[the RPA on formation and cohesion (on r2SCAN's orbitals)] L21 Co2SiV (remark: from ferromagnetic hcp Co): RPA formation energy = -0.334 eV/atom